Computed values

According to r²SCAN, a freestanding 0.39-nm-thick (001)-oriented thin film of W2N (ditungsten nitride) [I4_1/amd] (6 atomic planes thick, symmetric W-terminated slab cut 0.14 Å above the nearest underlying N layer, at 300 K, I ∥ the better-conducting in-plane <100> axis) (remark: not checked against measurements) has a ballistic-limit G/W of 4.14 G₀/nm, a ballistic Landauer conductance per cross-sectional area G/A of 0.816 ×10¹⁵ S/m², an area-normalized ballistic conductance relative to bulk of 0.929 and a conductivity normalised by its bulk value at the same constant τ of 1.30.